{"compound": "GeMg₂Te₄ (100)", "space_group": "Pnma", "method": "r2SCAN+rVV10", "ionization potential [eV]": 5.7}
{"compound": "Cs₂O₅Ti₂ (001)", "space_group": "C2/m", "method": "r2SCAN+U+rVV10", "ionization potential [eV]": 4.7}
{"compound": "As₂Ba₃O₈ (0001)", "space_group": "R3̄m", "method": "r2SCAN meta-GGA", "ionization potential [eV]": 4.9}
{"compound": "ordered ZnSn₀.₅Si₀.₅As₂ (001)", "space_group": "I4̄2m", "method": "r2SCAN+rVV10", "ionization potential [eV]": 4.7}
{"compound": "GeLi₈O₆ (101̄0)", "space_group": "P6₃cm", "method": "r2SCAN meta-GGA", "ionization potential [eV]": 4.6}
{"compound": "Ag₂HgSe₂SnTe₂ (100)", "space_group": "C2", "method": "r2SCAN+rVV10", "ionization potential [eV]": 5.1}
{"compound": "O₄PtZn₂ (101)", "space_group": "Imma", "method": "r2SCAN meta-GGA", "ionization potential [eV]": 4.5}
{"compound": "B₅Ba₁₀CuN₁₂ (001)", "space_group": "P4₂/mnm", "method": "r2SCAN meta-GGA", "ionization potential [eV]": 1.6}
{"compound": "Na₆O₉S₂ (111)", "space_group": "Fm3̄m", "method": "r2SCAN+rVV10", "ionization potential [eV]": 5.1}
{"compound": "Cu2CdSiSe2S2", "space_group": "C2", "system": "(100) surface", "method": "r2SCAN meta-GGA", "ionization potential [eV]": 5.0}
{"compound": "Cd₁₃Te₁₆Tl₂ (112)", "space_group": "P4̄m2", "method": "r2SCAN+rVV10", "ionization potential [eV]": 5.4}
{"compound": "Ag₂GeS₄Sr (101̄0)", "space_group": "P3₂21", "method": "r2SCAN+rVV10", "ionization potential [eV]": 4.6}
{"compound": "stishovite (O₂Si)", "space_group": "P4₂/mnm", "system": "(100) surface", "method": "r2SCAN meta-GGA", "ionization potential [eV]": 8.9, "observed": "O2Si (amorphous): ionisation energy = 9.4 eV"}
{"compound": "ordered In₀.₇₅Ga₀.₂₅N (210)", "space_group": "Pmn2₁", "method": "r2SCAN meta-GGA", "ionization potential [eV]": 5.3}
{"compound": "CsXe34I", "space_group": "P-6m2", "system": "(11-20) surface", "method": "r2SCAN+rVV10", "ionization potential [eV]": 3.7}
{"compound": "ThTi2O6", "space_group": "C2/m", "system": "(20-1) surface", "method": "r2SCAN meta-GGA", "ionization potential [eV]": 7.5}